{"compound": "TiTaW2", "space_group": "F-43m", "system": "neutral W vacancy (next to 4 Ti and 4 W), 32-atom cell", "method": "r2SCAN", "density of states within about 0.4 eV of the Fermi level [states/eV per atom]": 1.067}
{"compound": "La3Pt4Zn4", "space_group": "Immm", "method": "r2SCAN", "volume [Å³ per atom]": 20.4}
{"compound": "IrScYZn", "system": "film with its surfaces parallel to the (110) planes, about 10 Å thick, with Hf for the outermost Sc", "method": "WC", "density of states within about 0.2 eV of the Fermi level [states/eV per atom]": 0.713}
{"compound": "GaRu3Ti2(101) surface", "space_group": "P4/mmm", "system": "11.5 Å film", "method": "optPBE-vdW", "density of states within about 0.2 eV of the Fermi level [states/eV per atom]": 0.509}